Computed values

* LaYInAl (space group No. 216): HSE06 enthalpy of formation -0.52 eV atom⁻¹
* Mg2LiAg (space group No. 225): WC+SOC density of electronic states g(E) within roughly 0.2 eV on either side of the Fermi level 0.344 states/eV per atom, mean Fermi speed 10.15 10⁵ m/s
* tantalum monosulfide (space group No. 194): optPBE-vdW calculated bandgap 0.00 eV
* ordered In0.25Al0.75P0.5As0.5 (space group No. 160), biaxial ε∥ = +1%, (0001) plane: r2SCAN mean atomic volume 23.3 Å³/atom